First-principles data

the gas-phase dissociation Ta(NtBu)(OH)3 → Ta(OH)3 + NtBu
functional: r2SCAN-D4//ωB97X-D3(BJ)
remark: not checked against measurements
D_0: 5.96 eV

the gas-phase dissociation InCl2(NEtMe) → InCl2 + NEtMe
functional: B2GP-PLYP-D3(BJ)//ωB97X-D3(BJ)
remark: not checked against measurements
D_0: 2.41 eV

Br atom loss from gaseous GaHBr<sub>2</sub> to form GaHBr
functional: r2SCAN-D4//ωB97X-D3(BJ)
remark: not checked against measurements
D_0: 3.71 eV

the gas-phase dissociation Sc(vinyl)Cl2 → Sc(vinyl)Cl + Cl
functional: B2GP-PLYP-D3(BJ)//ωB97X-D3(BJ)
remark: not checked against measurements
D_0: 5.30 eV

the gas-phase dissociation V(SiH3)Cl3 → V(SiH3)Cl2 + Cl
functional: ωB97M-V//ωB97X-D3(BJ)
remark: not checked against measurements
D_0: 3.33 eV

Br atom loss from gaseous CrO<sub>2</sub>Br to form CrO<sub>2</sub>
functional: PBE0-D3(BJ)//ωB97X-D3(BJ)
remark: not checked against measurements
D_0: 2.93 eV

H atom loss from gaseous IrH(CO) to form Ir(CO)
functional: ωB97M-V//ωB97X-D3(BJ)
remark: not checked against measurements; includes a large, rough spin-orbit shift
D_0: 2.63 eV

reaction Sn(SH)<sub>2</sub>(g) → Sn(SH)(g) + SH(g)
functional: CCSD(T)//ωB97X-D3(BJ)
remark: not checked against measurements
D_0: 3.08 eV

the gas-phase dissociation Ga(NEt2) → Ga + NEt2
functional: CCSD(T)//ωB97X-D3(BJ)
remark: not checked against measurements
D_0: 3.17 eV

reaction Lu(OH)<sub>3</sub>(g) → Lu(OH)<sub>2</sub>(g) + OH(g)
functional: B2GP-PLYP-D3(BJ)//ωB97X-D3(BJ)
remark: not checked against measurements
D_0: 5.12 eV

O atom loss from gaseous CrOF<sub>3</sub> to form CrF<sub>3</sub>
functional: CCSD(T)//ωB97X-D3(BJ)
remark: not checked against measurements; some of this molecule's thresholds have a large triples correction
D_0: 4.12 eV

Br atom loss from gaseous CBr<sub>2</sub>I<sub>2</sub> to form CBrI<sub>2</sub>
functional: B2GP-PLYP-D3(BJ)//ωB97X-D3(BJ)
remark: not checked against measurements
D_0: 2.22 eV

Br atom loss from gaseous RhBr<sub>3</sub> to form RhBr<sub>2</sub>
functional: PBE0-D3(BJ)//ωB97X-D3(BJ)
remark: not checked against measurements; a ground state's spin is unsure
D_0: 1.72 eV

reaction SbO(OH)(g) → SbO(g) + OH(g)
functional: CCSD(T)//ωB97X-D3(BJ)
remark: not checked against measurements
D_0: 3.69 eV

O atom loss from gaseous SbO<sub>2</sub>Cl to form SbOCl
functional: CCSD(T)//ωB97X-D3(BJ)
remark: not checked against measurements
D_0: 2.29 eV

gas-phase dissociation SiH3(dmae) → SiH2(dmae) + H, dmae: 2-dimethylaminoethoxo
functional: r2SCAN-D4//ωB97X-D3(BJ)
remark: not checked against measurements
D_0: 3.60 eV

H atom loss from gaseous BH(PH<sub>3</sub>) to form B(PH<sub>3</sub>)
functional: r2SCAN-D4//ωB97X-D3(BJ)
remark: not checked against measurements; a ground state's spin is unsure
D_0: 4.14 eV

I atom loss from gaseous CHFClI to form CHFCl
functional: CCSD(T)//ωB97X-D3(BJ)
remark: not checked against measurements
D_0: 2.04 eV

vapor-phase Mo(CO)3(NH3) splitting into neutral Mo(CO)2(NH3) and CO fragments
functional: ωB97M-V//ωB97X-D3(BJ)
remark: not checked against measurements; far from the other functionals; a ground state's spin is unsure
D_0: 2.39 eV

I atom loss from gaseous SiFBrI<sub>2</sub> to form SiFBrI
functional: r2SCAN-D4//ωB97X-D3(BJ)
remark: not checked against measurements
D_0: 2.93 eV

gas-phase dissociation In(iPr-fmd)2 → In(iPr-fmd) + iPr-fmd, iPr-fmd: N,N'-diisopropylformamidinato
functional: PBE0-D3(BJ)//ωB97X-D3(BJ)
remark: not checked against measurements
D_0: 1.50 eV

loss of the allyl radical from gaseous Li(C3H5)
functional: B2GP-PLYP-D3(BJ)//ωB97X-D3(BJ)
remark: not checked against measurements
D_0: 2.12 eV

H atom loss from gaseous H<sub>2</sub>O to form OH
functional: PBE0-D3(BJ)//ωB97X-D3(BJ)
remark: not checked against measurements
D_0: 4.87 eV

gas-phase dissociation AlCl(OtBu) → AlCl + OtBu
functional: CCSD(T)//ωB97X-D3(BJ)
remark: not checked against measurements
D_0: 2.96 eV

gas-phase dissociation Cu(NMe2)2 → Cu(NMe2) + NMe2
functional: PBE0-D3(BJ)//ωB97X-D3(BJ)
remark: not checked against measurements
D_0: 2.66 eV

gas-phase dissociation BH(OtBu) → B(OtBu) + H
functional: PBE0-D3(BJ)//ωB97X-D3(BJ)
remark: not checked against measurements
D_0: 2.46 eV

F atom loss from gaseous LuOF to form LuO
functional: ωB97M-V//ωB97X-D3(BJ)
remark: not checked against measurements
D_0: 5.79 eV

the gas-phase dissociation SnCl4(PMe3) → SnCl3(PMe3) + Cl
functional: PBE0-D3(BJ)//ωB97X-D3(BJ)
remark: not checked against measurements
D_0: 3.29 eV

the gas-phase dissociation CHF2CF2 → C2HF3 + F, parent molecule: 1,1,2,2-tetrafluoroethyl radical
functional: PBE0-D3(BJ)//ωB97X-D3(BJ)
remark: not checked against measurements
D_0: 2.61 eV

F atom loss from gaseous BF(OH<sub>2</sub>) to form B(OH<sub>2</sub>)
functional: r2SCAN-D4//ωB97X-D3(BJ)
remark: not checked against measurements; the neutral has a lower form
D_0: 7.42 eV

the gas-phase dissociation MoCl(PMe3) → MoCl + PMe3
functional: CCSD(T)//ωB97X-D3(BJ)
remark: not checked against measurements
D_0: 1.72 eV

Br atom loss from gaseous HfCl<sub>3</sub>Br to form HfCl<sub>3</sub>
functional: r2SCAN-D4//ωB97X-D3(BJ)
remark: not checked against measurements
D_0: 4.57 eV